Computed values

1. Ga$_2$Zr$_2$La (I4/mmm): DFT (r2SCAN) net spin moment 0.4 Bohr magnetons per atom
2. CrY$_2$Na$_3$O$_6$ (C2/m): r2SCAN+U net spin moment 0.2 Bohr magnetons per atom
3. VNiAl (Cmcm): DFT (r2SCAN) net spin moment 0.0 Bohr magnetons per atom
4. PtY$_8$As$_3$Se$_4$ (R$\bar{3}$m): DFT (r2SCAN) net spin moment 0.0 Bohr magnetons per atom
5. MnLi$_2$Cl$_4$ (Imma): r2SCAN+U net spin moment 0.0 Bohr magnetons per atom
6. Cu$_2$AgF$_4$ (C2/c): r2SCAN+U net spin moment 0.0 Bohr magnetons per atom
7. Pt$_3$CeSi (P4mm): DFT (r2SCAN) net spin moment 0.0 Bohr magnetons per atom
8. V$_2$Sr$_3$O$_3$S$_4$ (P6$_3$): DFT (r2SCAN) net spin moment 0.2 Bohr magnetons per atom